bare W(110), dicarbonyl(methylcyclopentadienyl)(nitrosyl)molybdenum adsorbed on a full inhibitor layer of acetic acid (bound by AcOH → C2H3O2* + ½ H2; 7.4 per nm²), 1.48 nm² cell by r2SCAN+rVV10 (remark: not checked against measurements) => energy of molecular adsorption, with negative values meaning bound -0.53 eV